First-principles data

Q: What does PBE+D3(BJ) give for a 2D sheet of InSb₃Te₆ (space group Cm, monoclinic) (1L)?
A: The ⟨dNN⟩ is 2.987 Å, the thickness between the outermost atoms is 7.359 Å, the unit-cell edge length a is 4.250 Å and the cell length b is 7.294 Å.

Task: estimate the PBEsol result for beta-Y2Si2O7 (space group C2/m).
Answer: theoretical Eg^dir 4.837 eV

Task: estimate the LDA result for P(O) (next to 3 Al) in AlGaIn₂O₆ (space group P6̄m2, hexagonal) (1/18 substitution).
Answer: net magnetic moment of the simulation cell (spin only) 0.943 μB and largest atomic spin magnetic moment 0.488 μB

Q: What does PBEsol give for InAl2P2As (space group P3m1)?
A: The unit-cell edge length a is 4.013 Å, the c-axis length is 9.832 Å, the density is 3.702 g/cm^3, the ⟨dNN⟩ is 2.419 Å and the shortest interatomic distance d_min is 2.355 Å.

Q: What does PET-OMat-S+D3(BJ) (machine-learned potential) give for V(Si)⁰ (site 3 of 4) in ordered Sn₀.₂Si₀.₈C (space group P3m1, trigonal) (30-atom supercell, elemental reference states)?
A: The formation energy E_f is 7.24 eV.

Q: What does PBEsol give for Al(Si) (8-fold site) in Ge₂PdPt₃Si₂ (space group Pm, monoclinic) (1/8 substitution)?
A: The substitution energy E_sub is -0.66 eV.

Q: What does PBE give for the ordered Sc₀.₅Al₀.₅N (112̄0) surface (space group R3̄m, rhombohedral) (film thickness 9.2 Å)?
A: The VBM depth below vacuum is 3.78 eV.

Task: estimate the PBEsol result for Sn(Bi) in Bi₃La₅ (space group P6₃/mcm, hexagonal) (dopant: Sn, 8.33%).
Answer: density of states within about 0.4 eV of the Fermi energy 1.011 states/eV per atom